First-principles data

MACE-MPA-0 (machine-learned potential) run on Y6NbO12 in R-3 finished: volume per atom = 14.0 Å³/atom
PBEsol run on Al2PSb in Pmc21 (remark: doubtful) finished: average high-frequency dielectric constant = 10.45, n∞ (orientational average) = 3.233